## a Si dangling bond (backed by three O) with added Cl near the interface of SiO2 on Si(001), 3.1 Å into the amorphous SiO2 from interface 1
r²SCAN results
remark: one site in one model; the site was built around H, so may be tight; a lower structure may be missing; not checked against measurements
passivation reaction energy (negative if exothermic) exchanging atoms with Cl2 molecules (Fermi level at mid-gap of Si): -3.80 eV
passivation reaction energy (negative if exothermic) from HCl, releasing 1/2 H2 (Fermi level at mid-gap of Si): -2.83 eV

## O vacancy with one extra Cl atom near the interface between (001)-oriented bixbyite In2O3 and an amorphous Al2O3 overlayer, 7.3 Å inside the bixbyite In2O3 layer, measured from interface 1
HSE results
remark: one site in one model; not checked against measurements
passivation reaction energy (negative if exothermic) exchanging atoms with Cl2 molecules (Fermi level at mid-gap of bixbyite In2O3): -0.09 eV
passivation reaction energy (negative if exothermic) from HCl, releasing 1/2 H2 (Fermi level at mid-gap of bixbyite In2O3): 0.89 eV